## LuInB<sub>2</sub>O<sub>6</sub> (space group R-3)
rSCAN results
remark: doubtful: it includes the strain energy of another functional's geometry
mixing enthalpy with respect to R-3c LuBO<sub>3</sub> and R-3c InBO<sub>3</sub>: -0.313 meV atom⁻¹